reaction Cu(dmap)2* → Cu(CH3N(CH3)CH2C(CH3)O)(dmap)* + H* on Al-terminated θ-CuAl2(001), dmap: 1-dimethylamino-2-propoxide
functional: RPBE//rev-vdW-DF2
remark: this method puts whole depositions too far uphill; a bond is so stretched that an adsorbate may be little more than its pieces
reaction energy at infinite separation of the adsorbed species: 0.40 eV

loss of one H atom from adsorbed CH$_3$CH(CH$_3$)C(CH$_3$)CH$_3$ to the Ru(0001) surface, leaving CH$_3$C(CH$_3$)C(CH$_3$)CH$_3$* and H*
functional: optB88-vdW//rev-vdW-DF2
remark: not checked against measurements
reaction energy at infinite separation of the adsorbed species: -0.41 eV

the reaction Al(CH3)3* + RhCl(PF3)2* → Al(CH3)3Cl* + Rh(PF3)2* on Rh(211)
functional: optB88-vdW//rev-vdW-DF2
remark: this method puts whole depositions too far uphill; a bond is so stretched that an adsorbate may be little more than its pieces; a pose with a barely broken bond is lower
reaction energy at infinite separation of the adsorbed species: 0.51 eV

clean Si(001)-2x1 with its in-plane lattice constant changed by +1.5%, reaction In (second layer) + Si (top layer) → In (top layer) + Si (second layer) (direct exchange between the top two layers; the two bonded atoms swap places directly, with no adatom or vacancy to help), 2.44 nm² cell
functional: HSE06-D3(BJ)//r2SCAN+rVV10
remark: not checked against measurements
net energy change on reaction, ΔE: -0.65 eV

decomposition of adsorbed cyclic CH(SiCl)CHCHCHCH to adsorbed cyclopentadienyl and adsorbed SiCl on the silicon-terminated (011) surface of RhSi in the MnP structure (axes ordered b < a < c)
functional: r2SCAN+rVV10//rev-vdW-DF2
remark: not checked against measurements
reaction energy at infinite separation of the adsorbed species: 0.59 eV

Si(111) with a monolayer of H (one on each outermost Si atom), etch step (*Si)GeCl3 → *SiCl + GeCl2(g) (GeCl2 leaving), 1.15 nm² cell
functional: RPBE//r2SCAN+rVV10
remark: r2SCAN+rVV10 missed its lab check on desorption
reaction energy E$_{rxn}$ with the separated products as the final state: -0.14 eV
desorption energy E$_{des}$ of the volatile product: -0.11 eV

bare copper(111), reaction Hhfac → C5HF6O2* + H* (by C-H scission; Hhfac = hexafluoroacetylacetone (enol)), 0.88 nm² cell
functional: r2SCAN+rVV10
remark: not checked against measurements
ΔE$_{rxn}$ (separated reactants → adsorbed products): -0.27 eV

SiCl$_2$OCH(CH$_2$N(CH$_3$)$_2$)(CH$_3$)* → SiClOCH(CH$_2$N(CH$_3$)$_2$)(CH$_3$)* + Cl* on the Si-terminated NiSi$_2$(111) surface
functional: r2SCAN+rVV10//rev-vdW-DF2
remark: not checked against measurements
reaction energy at infinite separation of the adsorbed species: 0.27 eV

H-terminated Si$_{0.5}$Ge$_{0.5}$(100)-(2×1) (one H per dimer atom), reaction Si-H* + PH3 → Si-PH2* + H2, 1.22 nm² cell
functional: ωB97M-V//r2SCAN+rVV10
remark: not checked against measurements; one random arrangement of the alloy
ΔE$_{rxn}$ (separated reactants → adsorbed products): -0.26 eV
overall reaction energy, separated reactants to separated products: -0.21 eV
E$_{des}$ of the gaseous product: 0.05 eV

OH-terminated α-cristobalite SiO$_2$(101) with 4.9 OH nm⁻² as single silanols, reaction O-AlMe2* + OH → O-AlMe(OH)* + Me (ligand's substitution by a radical; following O-H* + AlMe3 → O-AlMe2* + CH4; the grafted Al is bonded to one O and one OH of the surface), 1.63 nm² cell
functional: HSE06-D3(BJ)//r2SCAN+rVV10
remark: not checked against measurements
overall reaction energy ΔE (isolated reactants → isolated products): -2.17 eV
reaction energy from separated reactants to separated products at the most favorable site found: -2.29 eV
E(adsorbed products before desorption) − E(separated reactants): -2.37 eV
E$_{des}$ of the gas-phase product: 0.21 eV

AlHF$_2$* dissociation to AlF$_2$* + H* on the NiAl(110) surface exposing both Al and Ni
functional: RPBE//rev-vdW-DF2
remark: this method puts whole depositions too far uphill
reaction energy at infinite separation of the adsorbed species: -0.12 eV

reaction Ti(cyclo[CCHCHCHCH])(Cp)* → Ti(Cp)* + cyclo[CCHCHCHCH]* on Al-terminated Al3Ti(110)
functional: optB88-vdW//rev-vdW-DF2
remark: this method puts whole depositions too far uphill
reaction energy at infinite separation of the adsorbed species: 0.34 eV